[HSE06 hybrid DFT] RuSn2 (I4/mcm): density of states N(E) averaged over approximately EF ± 0.4 eV = 0.460 states/eV per atom
[vdW-DF2] Ba2Ga3Si (Amm2): density of states N(E) averaged over approximately EF ± 0.4 eV = 0.644 states/eV per atom
[revTPSS] Ta2Mo2Se5Te3 (P3m1): density of states N(E) averaged over approximately EF ± 0.4 eV = 0.426 states/eV per atom, max. atomic spin moment ms = 0.003 μ_B
[r2SCAN+SOC] Mo2RuIr5Al4 (I4/mmm): density of states N(E) averaged over approximately EF ± 0.4 eV = 0.291 states/eV per atom